DFT results

one-shot HSE06 on r2SCAN+rVV10 orbitals and geometries predicts that a free-standing (-111) film of 6 cation layers cut from monoclinic (P21/c) HfO2 (bare, doped with 2 La for Hf and 1 O vacancy per 44 Å² cell, dopants in the second cation layer) (remark: not checked against measurements; the k-mesh can miss a band edge) has an ionization energy (IE) on the side nearer the dopant atoms of 6.76 eV, an IE (face away from the dopants) of 7.59 eV, an electron affinity (E_vac − E_C), near-dopant face of 2.46 eV, an electron affinity of the far surface of 3.29 eV and a calculated band gap E_g (counting any surface states) of 4.30 eV. one-shot HSE06 on r2SCAN+rVV10 orbitals and geometries predicts that an unsupported 4-cation-layer (110) slab cleaved from ferroelectric o-Hf0.5Zr0.5O2 (Pca21) (polar c axis, layer-by-layer Hf/Zr ordering, no adsorbates) (remark: this method missed its lab check; the k-mesh can miss a band edge) has a depth of the bulk valence band maximum below the average of the two surface vacuum levels of 6.92 eV. HSE06 on r2SCAN+rVV10 geometries predicts that an unsupported 6-cation-layer (100) slab cleaved from ferroelectric o-HfO2 (Pca21) (polar axis along c, under +1.5% biaxial strain, clean surfaces) (remark: not checked against measurements; it may have no barrier to the lower form; only metastable; the k-mesh can miss a band edge) has an ionisation energy (mean of both faces) of 8.22 eV, a χ (mean of both faces) of 2.88 eV and a calculated band gap E_g (counting any surface states) of 5.35 eV. one-shot HSE06 on r2SCAN+rVV10 orbitals and geometries predicts that an unsupported 8-cation-layer (100) slab cleaved from ferroelectric o-ZrO2 (Pca21) (polar axis along c, clean surfaces) (remark: not checked against measurements; the k-mesh can miss a band edge) has an ionisation energy (mean of both faces) of 8.34 eV, a χ (mean of both faces) of 3.12 eV and a calculated band gap E_g (counting any surface states) of 5.22 eV. r2SCAN+rVV10 gives a β-Ga2O3 film (C2/m phase, (001) orientation, free-standing, 6 cation layers) (2×1 slab with H2O adsorbed on both sides, 4 per 37 Å² on each, indexed to a 12.2 × 3.0 × 5.8 Å cell) (remark: the same calculation in HSE06 missed its lab check; some molecules are loosely bound and turn easily; sensitive to the arrangement of H; the k-mesh can miss a band edge) a depth of the bulk valence band maximum below the average of the two surface vacuum levels of 7.33 eV. r2SCAN+rVV10 gives a free-standing (001) film of 6 cation layers cut from polar orthorhombic (Pca21) ZrO2 (polar axis c, 1×2 cell, with 2 × (OH⁻ added on the positive face and H⁺ added on the negative face), doped with 1 Ge for Zr per 53 Å² cell, dopants in the middle layers) (remark: not checked against measurements; sensitive to the arrangement of H; the k-mesh can miss a band edge) an ionisation potential at the positive polar surface of 6.95 eV, an ionization energy (IE) at the face with negative polarization charge of 5.17 eV, an electron affinity of the positive polar surface of 3.56 eV, an electron affinity of the negative polar surface of 1.78 eV and a calculated band gap E_g (counting any surface states) of 3.39 eV. r2SCAN+rVV10 predicts that a free-standing (101) film of 6 cation layers cut from tetragonal (P42/nmc) HfO2 (indexed on a 3.6 × 3.6 × 5.2 Å cell, bare, doped with 2 Al for Hf and 1 O vacancy per 45 Å² cell, dopants in the outermost cation layer) (remark: not checked against measurements; the doped film is only metastable; the k-mesh can miss a band edge) has an ionization energy (IE) on the side nearer the dopant atoms of 7.27 eV, an IE (face away from the dopants) of 7.13 eV, an electron affinity (E_vac − E_C), near-dopant face of 2.51 eV, an electron affinity of the far surface of 2.37 eV and a calculated band gap E_g (counting any surface states) of 4.77 eV. one-shot HSE06 on r2SCAN+rVV10 orbitals and geometries predicts that a freestanding (100)-oriented cubic fluorite CeO2 (Fm-3m) film 6 cation layers thick (zero adsorbate coverage) (remark: this method missed its lab check; the k-mesh can miss a band edge) has a depth of the bulk valence band maximum below the average of the two surface vacuum levels of 8.13 eV. one-shot HSE06 on r2SCAN+rVV10 orbitals and geometries predicts that a free-standing (10-11) film of 6 cation layers cut from hexagonal (P-3m1) La2O3 (indices based on a 3.9 × 3.9 × 6.1 Å unit cell, bare surfaces) (remark: not checked against measurements; the k-mesh can miss a band edge) has an ionisation energy (mean of both faces) of 3.08 eV, a χ (mean of both faces) of 0.86 eV and a calculated band gap E_g (counting any surface states) of 2.21 eV. one-shot HSE06 on r2SCAN+rVV10 orbitals and geometries gives an unsupported 3-cation-layer slab model of the brookite TiO2 (111) surface (indices based on a 9.2 × 5.4 × 5.1 Å unit cell, bare surfaces) (remark: this method missed its lab check; the k-mesh can miss a band edge) a depth of the bulk valence band maximum below the average of the two surface vacuum levels of 8.15 eV. r2SCAN+rVV10 predicts that a free-standing (110) film of 10 cation layers cut from rock salt (Fm-3m) MgO (2×2 cell, with 1 × (3 O replaced by 2 N) on each face per 50 Å² cell) (remark: not checked against measurements; the k-mesh can miss a band edge) has an ionisation energy (mean of both faces) of 4.46 eV, a χ (mean of both faces) of 2.54 eV and a calculated band gap E_g (counting any surface states) of 1.93 eV. one-shot HSE06 on r2SCAN+rVV10 orbitals and geometries gives an unsupported 6-cation-layer (100) slab cleaved from ferroelectric o-Hf0.5Zr0.5O2 (Pca21) (polar axis c, Hf and Zr in alternate planes, 1×2 cell, bare, doped with 1 Si for Hf per 51 Å² cell, dopants in the middle layers) (remark: not checked against measurements; includes the doped film's leaving its phase; the k-mesh can miss a band edge) an ionisation energy (face with the higher vacuum level before doping) of 8.33 eV, an ionisation energy (face with the lower vacuum level before doping) of 8.18 eV, an electron affinity (face with the higher vacuum level before doping) of 3.08 eV, an electron affinity (face with the lower vacuum level before doping) of 2.93 eV and a calculated band gap E_g (counting any surface states) of 5.26 eV. HSE06 on r2SCAN+rVV10 geometries gives free-standing Al2O3(100) (θ parent phase, C2/m, thickness of 6 cation layers) (hkl for a 11.8 × 2.9 × 5.6 Å cell, ε_biax = +2%, bare) (remark: not checked against measurements; the k-mesh can miss a band edge) an ionisation energy (mean of both faces) of 7.80 eV, a χ (mean of both faces) of 1.87 eV and a calculated band gap E_g (counting any surface states) of 5.92 eV.